Computed values

According to DFT-PBEsol, monoclinic RhAg3Sn4 intermetallic (space group P2/m) has an average volume per atom of 21.3 A^3/atom.